DFT results

[DFT-r2SCAN] HfZrAu2Ga2 intermetallic (P-6m2): V/N = 18.3 Å^3/atom